1. Mn3FeNiBi2 intermetallic in Ima2, #46: DFT (r2SCAN) weighted surface energy of the Wulff shape 0.65 J m⁻², area fraction of the dominant facet family in the Wulff shape 70 %, ECS flatness 1.02, elongation of the equilibrium crystal shape 1.62, sphericity of the Wulff shape 0.84, ΔE_f (5 nm particle) 0.112 eV/atom
2. platinum silicide (Pt4Si7) in Fd-3m, #227: DFT-PBEsol weighted surface energy of the Wulff shape 1.09 J m⁻², ECS flatness 1, elongation of the equilibrium crystal shape 1, ΔE_f (5 nm particle) -0.368 eV/atom
3. strontium germanide (SrGe3) in R-3m, #166: r2SCAN+rVV10 weighted surface energy of the Wulff shape 0.69 J m⁻², area fraction of the dominant facet family in the Wulff shape 78 %, ECS flatness 1, elongation of the equilibrium crystal shape 1.06, sphericity of the Wulff shape 0.88, ΔE_f (5 nm particle) -0.264 eV/atom
4. CsYIr4Ge4 in P4/mmm: r2SCAN+rVV10 weighted surface energy of the Wulff shape 0.91 J m⁻², area fraction of the dominant facet family in the Wulff shape 52 %, ECS flatness 2.61, elongation of the equilibrium crystal shape 1, sphericity of the Wulff shape 0.80, ΔE_f (5 nm particle) -0.388 eV/atom